Computed values

MACE-MPA-0 (machine-learned potential) run on BiAl3Sb2O6 in C2/m, no. 12 finished: transverse elastic wave velocity in the polycrystal = 3.062 km s⁻¹, Debye temperature ΘD from the average sound velocity = 429.8 K
r2SCAN run on VYO4 in P4/nbm, no. 125 finished: transverse elastic wave velocity in the polycrystal = 3.635 km s⁻¹, Debye temperature ΘD from the average sound velocity = 533.6 K
PET-OMAD-S (machine-learned potential) run on ordered K0.25Na1.75Se in P-43m, no. 215 finished: transverse elastic wave velocity in the polycrystal = 2.091 km s⁻¹, Debye temperature ΘD from the average sound velocity = 230.3 K
r2SCAN run on NiCo5 in P4/mmm, no. 123 finished: transverse elastic wave velocity in the polycrystal = 3.411 km s⁻¹, Debye temperature ΘD from the average sound velocity = 512.7 K
HISS+SOC run on ordered Hg0.25Zn0.75Se0.25Te0.75 in Pmm2, no. 25 finished: transverse elastic wave velocity in the polycrystal = 1.984 km s⁻¹, Debye temperature ΘD from the average sound velocity = 216.5 K
PBEsol run on Ga2Mn2YC in P4/mmm, no. 123 finished: transverse elastic wave velocity in the polycrystal = 3.942 km s⁻¹, Debye temperature ΘD from the average sound velocity = 544.4 K
MACE-MPA-0 (machine-learned potential) run on LaYNi8Ge2 in Immm finished: transverse elastic wave velocity in the polycrystal = 2.761 km s⁻¹, Debye temperature ΘD from the average sound velocity = 377.3 K
MACE-MPA-0 (machine-learned potential) run on ordered Zn0.5Cd0.5Al1.5Ga0.5O4 in P-1, no. 2 finished: transverse elastic wave velocity in the polycrystal = 3.965 km s⁻¹, Debye temperature ΘD from the average sound velocity = 600.6 K
PBEsol run on Sr6Se3TeS2 in C2/m, no. 12 finished: transverse elastic wave velocity in the polycrystal = 2.554 km s⁻¹, Debye temperature ΘD from the average sound velocity = 272.1 K
vdW-DF-cx run on AgPt2Ir in Pmmm, no. 47 finished: transverse elastic wave velocity in the polycrystal = 2.081 km s⁻¹, Debye temperature ΘD from the average sound velocity = 280.6 K
PBEsol run on Ag5Fe4 in I4/mmm, no. 139 finished: transverse elastic wave velocity in the polycrystal = 2.144 km s⁻¹, Debye temperature ΘD from the average sound velocity = 293.8 K
MACE-MPA-0 (machine-learned potential) run on PtNiTa6 in Pm-3, no. 200 finished: transverse elastic wave velocity in the polycrystal = 2.397 km s⁻¹, Debye temperature ΘD from the average sound velocity = 312.9 K